First-principles data

Q: What does r2SCAN+SOC give for V2Ru2Ga (Cmcm, orthorhombic)?
A: The average volume per atom is 13.4 Å³/atom.

Task: estimate the r²SCAN result for Sn4Te3Se (Pm-3m).
Answer: calculated energy gap 0.00 eV

Task: estimate the GGA-PBEsol result for Bi2Sb2S3Se3 (Pmc21, orthorhombic).
Answer: calculated minimum direct band gap 0.989 eV

Q: What does r²SCAN give for a Sn dopant on an In site (next to 11 Ag and 1 In) in Ag13In3 (Amm2, orthorhombic) (1 of 6 replaced)?
A: The lattice parameter along the a axis is 8.317 angstrom, the cell parameter along the b axis is 8.352 angstrom, the c lattice constant is 8.375 angstrom, the average distance from the dopant site to its 12 nearest neighbors is 2.981 angstrom and the volumetric strain based on volume per atom is 0.264 %.

Q: What does PBEsol+DMFT give for a neutral native O interstitial in iron(III) oxide bromide (FeOBr) (P2/c, monoclinic) (24-atom simulation cell)?
A: The maximum PM-phase persistent d-shell moment is 4.730 Bohr magnetons and the maximum instantaneous local moment of a d shell is 4.754 Bohr magnetons.

Q: What does r²SCAN give for W2MoVO8(010) (Cmm2, orthorhombic) (6.8 Å slab)?
A: The magnetic moment is 0.08 μ_B/atom.

Q: What does MACE-MPA-0 (machine-learned potential) give for Sn substituting for Ni in NiB (Cmcm) (1 in 12)?
A: The substitutional energy is 4.25 eV.

Task: estimate the r²SCAN result for a neutral Br vacancy defect (4-fold site) in Na2SnBr4 (Cmmm, orthorhombic) (28-atom simulation cell).
Answer: total spin moment per cell 1 Bohr magnetons and largest single-site spin moment (m_max) 0.188 Bohr magnetons